Calculated properties

Calculations on 3C-SiC (F-43m) with Zn on 3.12% of the Si sites (1.5×10²¹ cm⁻³) (periodic array of neutral dopants, at the undoped r2SCAN lattice, no spin-orbit coupling) with r2SCAN meta-GGA (remark: not checked against measurements; its carriers are neither clearly free nor bound) yield a shift of the conduction band edge on doping (aligned at the host's cores) of 0.156 eV, a spectral weight kept by the conduction band edge of 96 %, a share of the conduction band edge on Zn of 2.5 % and a spin splitting of the conduction band edge (minority minus majority) of 0.017 eV.
Calculations on InGaZnO4 (space group R3m) doped with 1.4×10²¹ cm⁻³ Mn on 11.1% of the Zn sites (layered Ga/Zn ordering, periodically repeated neutral impurities, r2SCAN lattice of the pure host crystal, spin-orbit coupling not included) with HSE06 on r2SCAN geometries (remark: not checked against measurements) yield a shift of the conduction band edge on doping (aligned at the host's cores) of 0.030 eV, a spectral weight kept by the conduction band edge of 99 %, a share of the conduction band edge on Mn of 0.8 % and a spin splitting of the conduction band edge (minority minus majority) of 0.028 eV.
With TASK on r2SCAN geometries, we obtain for 3C-SiC:Zn (F-43m, [Zn] = 1.5×10²¹ cm⁻³, 3.12% of C sites) (neutral dopants in a periodic supercell, undoped r2SCAN lattice parameters, without SOC) (remark: not checked against measurements) a shift of the conduction band edge on doping (aligned at the host's cores) of 0.091 eV, a spectral weight kept by the conduction band edge of 95 %, a share of the conduction band edge on Zn of 3.7 % and a spin splitting of the conduction band edge (minority minus majority) of 0.048 eV.
Calculations on magnesium-doped SiGe (F-43m) with a dopant concentration of 3.7×10²⁰ atoms/cm³ (1.56% of the silicon replaced) (ordered alloy, periodically repeated neutral dopants, lattice constants fixed at the undoped r2SCAN values, no SOC) with LAK on r2SCAN geometries (remark: not checked against measurements; its carriers are neither clearly free nor bound) yield a shift of the conduction band edge on doping (aligned at the host's cores) of 0.033 eV, a spectral weight kept by the conduction band edge of 98 %, a share of the conduction band edge on Mg of 0.2 % and a spin splitting of the conduction band edge (minority minus majority) of 0.007 eV.
Calculations on AlP (F-43m) with 6.25% of the P atoms replaced by Si (1.5×10²¹ cm⁻³) (neutral dopants in a periodic supercell, undoped r2SCAN lattice parameters, without SOC) with r2SCAN meta-GGA (remark: not checked against measurements; its carriers are neither clearly free nor bound) yield a shift of the conduction band edge on doping (aligned at the host's cores) of 0.068 eV, a spectral weight kept by the conduction band edge of 99 % and a share of the conduction band edge on Si of 2.1 %.